DFT results

Within ωB97M-V//ωB97X-D3(BJ), the gas-phase dissociation BEt2Cl⁺ → BEtCl + C2H5⁺ (remark: not checked against measurements) is found to have a ΔE_diss(0 K) of 2.73 eV.
Within ωB97M-V//ωB97X-D3(BJ), the gas-phase dissociation InH3(AsH3)⁺ (in loosely held pieces) → InH2(AsH3) + H⁺ (remark: not checked against measurements) is found to have a ΔE_diss(0 K) of 9.10 eV.
the SH⁻ + SeH fragmentation channel of gas-phase SeH(SH)⁻ was studied in ωB97M-V//ωB97X-D3(BJ) (remark: not checked against measurements), where its ΔE_diss(0 K) equals 0.94 eV.
Within ωB97M-V//ωB97X-D3(BJ), the gas-phase dissociation Et2S2⁻ → CH3CH2SSCH2CH2 + H⁻ (parent molecule: diethyl disulfide) (remark: not checked against measurements) is found to have a ΔE_diss(0 K) of 3.65 eV.
Within ωB97M-V//ωB97X-D3(BJ), the gas-phase dissociation SiH(vinyl)⁻ → Si(vinyl)⁻ + H (remark: not checked against measurements) is found to have a ΔE_diss(0 K) of 3.16 eV.
the dissociation of SbH2Cl⁻ into SbH2⁻ and Cl in the gas phase was studied in ωB97M-V//ωB97X-D3(BJ) (remark: not checked against measurements), where its ΔE_diss(0 K) equals 2.84 eV.
the gas-phase dissociation InCpMe⁺ → InMe⁺ + Cp was studied in ωB97M-V//ωB97X-D3(BJ) (remark: not checked against measurements), where its ΔE_diss(0 K) equals 2.78 eV.
Within ωB97M-V//ωB97X-D3(BJ), the gas-phase dissociation MgCl(OEt)⁺ → Mg(OEt) + Cl⁺ (remark: not checked against measurements) is found to have a ΔE_diss(0 K) of 8.63 eV.
the Cl⁻ + Al(NiPr2) dissociation channel of isolated AlCl(NiPr2)⁻ was studied in ωB97M-V//ωB97X-D3(BJ) (remark: not checked against measurements), where its ΔE_diss(0 K) equals 1.44 eV.
Within ωB97M-V//ωB97X-D3(BJ), the gas-phase dissociation Mo(iPrCp)H⁺ → Mo(iPrCp) + H⁺ (remark: not checked against measurements; a ground state's spin is unsure) is found to have a ΔE_diss(0 K) of 10.59 eV.
the gas-phase dissociation Co(O)H⁺ (rearranged) → CoH + O⁺ was studied in ωB97M-V//ωB97X-D3(BJ) (remark: not checked against measurements; unsure, as CCSD(T) disagrees), where its ΔE_diss(0 K) equals 11.06 eV.
the gas-phase dissociation InMe(NCO)⁺ → In(NCO) + CH3⁺ was studied in ωB97M-V//ωB97X-D3(BJ) (remark: not checked against measurements), where its ΔE_diss(0 K) equals 3.47 eV.